At the rSCAN level, a sheet of MgI2 shows an electron affinity of 2.57 eV.

At the HSE06@PBE level, a free-standing 2D crystal of indium gallium selenide InGaSe₂ (+1% uniaxial strain along a shortest lattice vector) (remark: doubtful) shows an electron affinity of 4.11 eV.

According to r²SCAN, a free-standing 2D crystal of Ti₂PtS₃Se₃ has an electron affinity of 5.33 eV.

At the HSE06@PBE level, a sheet of TaNbSe2S2I4 shows an electron affinity of 3.21 eV.